sulfur (#67), external pressure of 8 GPa by rVV10 -> lowest zone-center optical phonon frequency (negative if imaginary) 126.0 cm-1
Ca₂PSb₂ (#71) by DFT-PBEsol -> volume per atom 25 Å^3/atom